Computed values

| compound | symmetry | system | method | remark | result |
|---|---|---|---|---|---|
| amorphous HfO2 with 6.7 OH per nm², then modified (OH replaced by Cl: 0.8 per nm²) | - | recoil ejection of HfCl from the surface, kick along the outward normal to the group HfCl as a whole, which has 6 Hf-O bonds to the surface and whose Hf lies 2.19 Å below the highest atom, 1.19 nm² cell at 0 K, one trajectory after a recoil of 14.72 eV, the departing fragment being the kicked atoms with any ligands that hung on them, less any that have broken away | r2SCAN molecular dynamics | may be off, as the trajectory didn't conserve energy well; a learned potential made the glass | rise of the departing fragment (at 14.8 fs) 0.53 Å; rise of the departing fragment (at 29.8 fs) 1.00 Å; rise of the departing fragment (at 47.8 fs) 1.51 Å; rise of the departing fragment (at 68.8 fs) 2.04 Å; rise of the departing fragment (at 88.3 fs) 2.51 Å; rise of the departing fragment (at 116.8 fs) 3.02 Å |
| polar Pca2₁ HfO2 with cation-site fractions of 6.25% La and 6.25% V | - | zero stress, one Hf28La2V2O64 special quasirandom structure (SQS) | r²SCAN | not checked against measurements | lattice constant a 5.314 Å; lattice constant b 5.058 Å; lattice constant c 5.099 Å |
| GaF3 (01-12) facet at its site of sixfold coordination | - | reaction Ga* + 3 F* + 2 C2H6(g) → Ga vacancy + GaF(C2H5)2(g) + 2 HF(g) at a top Ga atom (originally bonded to 6 F), 2.01 nm² slab cell | RPBE//r2SCAN+rVV10 | r2SCAN+rVV10 missed its lab check on which materials etch | overall reaction energy per atom removed 3.75 eV |
| Si–H bond scission by OH⁻(aq) in the SiGe model cluster SiH(GeH3)(OH)–H | - | with 3 extra explicit water molecules and 1 M etchant, via an associative route | DLPNO-CCSD(T)/CBS//B3LYP-D4 plus ωB97M-V/SMD solvation | this method missed its lab check; the change with temperature is unreliable | log10 of the Eyring rate per bond in s⁻¹ (80 °C, 1 mol/L of etchant) 2.5 |
| W solute at the CSL-matched Cu(111)‖Ti(0001) interface | - | minimum-energy site, one solute / 0.66 nm², 4:3 surface supercell match, θ = 30°, Ti strains -0.6% and -0.6% | r²SCAN | an idealized interface, with no sites tried inside the Ti | shortest W-Ti distance from the solute 2.48 Å; shortest W-Cu distance from the solute 2.53 Å; Hirshfeld magnetic moment of the W solute 0.00 μB; Voronoi volume of the W solute 13.3 Å³ |
| Ru(CO)5 adsorbed on Al-terminated RuAl(100) precovered with 14.9 Al per nm² | - | 1.61 nm² cell | rev-vdW-DF2 | an adsorbed state may be short-lived; the layer is metastable | net Bader charge on the adsorbate -6.61 e; work function change on adsorption 0.39 eV; highest harmonic wavenumber of the adsorbate 1990 cm-1 |
| bixbyite diindium trioxide | #206 | Ga–W complex (Ga(In)–W(In)), most favourable atomic arrangement for each defect charge | HSE06 | not checked against measurements | change in formation energy at a hydrostatic volume change of -1.5% (charge +3, Fermi level at the valence band top) -114 meV; change in formation energy at a hydrostatic volume change of +1.5% (charge +3, Fermi level at the valence band top) 101 meV; change in formation energy at -2% biaxial strain in the (001) plane in the most favourable orientation (charge +3, Fermi level at the valence band top) -82 meV; change in formation energy at +2% biaxial strain in the (001) plane in the most favourable orientation (charge +3, Fermi level at the valence band top) 167 meV; change in formation energy at -1% strain under uniaxial stress along [110] in the most favourable orientation (charge +3, Fermi level at the valence band top) -19 meV; change in formation energy at +1% strain under uniaxial stress along [110] in the most favourable orientation (charge +3, Fermi level at the valence band top) 16 meV |
| WC | P-6m2 | Zn migration by the vacancy mechanism, on C's site, paired with a vacancy of C | RPBE on r2SCAN geometries | not checked against measurements | solute-vacancy binding energy (positive if they attract) 0.43 eV |
| (101) face of alpha-cristobalite SiO2 carrying 4.9 hydroxyls per square nanometre as single silanols | - | O atom (in C2H6GaO3; bonded to 2 O) of the adsorbed product of the step O-GaMe2* + O3 → O-GaMe(OOOMe)* (earlier: GaMe3 binds at O-H and loses Me as CH4), adsorption density 0.61 nm⁻² | HSE06 ΔSCF on r2SCAN+rVV10 geometries | not checked against measurements; the product may have lower forms; less sure, as electrons probably drifted into a level that the hole pulls down | core-level O 1s binding-energy shift (relative to O bonded to 2 O in gaseous O3) -7.32 eV |
| diamond (carbon) | - | Cr substitutional, spin-polarized, total moment 2 μB at charge state 0 and 1 μB at charge state -1 | r²SCAN | this method missed its lab check | transition level above valence band (0/-1) 3.64 eV; transition level below conduction band (0/-1) 0.72 eV |
| a-In-Ga-O (cation ratio In:Ga = 1:5) | - | Ga atom (bonded to 4 O at 1.82 to 1.85 Å), undefected host, quenched structure no. 8 | HSE06 on r2SCAN geometries | such values missed their lab check; a learned potential made the glass | quadrupole coupling C_Q of ⁷¹Ga -11.0 MHz |
| isolated Ag(ads) on biaxially strained W(110) (ε = −1.5%, compressive) | - | - | transition-state theory on r2SCAN+rVV10 | not checked against measurements | rate per path of hopping in the easiest direction (25 °C) 1.6e+08 s⁻¹; rate per path of hopping in the easiest direction (100 °C) 8.5e+08 s⁻¹; rate per path of hopping in the easiest direction (250 °C) 5.6e+09 s⁻¹; rate per path of hopping in the easiest direction (400 °C) 1.6e+10 s⁻¹ |
| cubic Y2O3 | Ia-3 | Si on Y's site, on the Y site with 6 O neighbours at a mean 2.28 Å, net spin 1 μB at charge 0 and 0 μB at charge -1, in a metastable form at charge -1 | r²SCAN | one charge is never the lowest (negative U); a lower electronic state was found; one charge would lose its carrier to a band; the host also self-traps holes; such values missed their lab check | emission width at 0 K (hole capture at charge -1) 0.46 eV |
| Al2O3 on GaN(0001) | - | O atom (bonded to 3 Al at 1.78 to 1.85 Å; 3.5 Å from the defect's centre; 1.4 Å into the amorphous Al2O3 from the interface at the N face (000-1) of GaN) at an N dangling bond (backed by three Ga) with O in place of the N (charge 0; 1.2 Å into the GaN from the interface at the N face (000-1) of GaN) in a stack | PBEsol ΔSCF on HSE06 geometries | atoms' shifts narrowly missed their lab check; one small model of the interface; the glass has partly ordered | core-level O 1s binding-energy shift (relative to the same atom without the defect) -0.05 eV; initial-state part of the O 1s shift (relative to the same atom without the defect) -0.10 eV; final-state (screening) part of the O 1s shift (relative to the same atom without the defect) 0.05 eV |
| rock salt AlN with Be on 4.17% of the cation sites and Si on 4.17% of the cation sites | - | stress-free, one quasi-random Al44Be2Si2N48 cell | PBEsol | the same calculation in r2SCAN+rVV10 missed its lab check | energy relative to the wurtzite phase 255.3 meV per formula unit |
| the gas-phase dissociative ionization e⁻ + Mg(SiMe3)Cl → MgCl + SiMe3⁺ + 2 e⁻ | - | - | r2SCAN-D4//ωB97X-D3(BJ) | not checked against measurements | thermochemical threshold energy at 0 K 8.47 eV |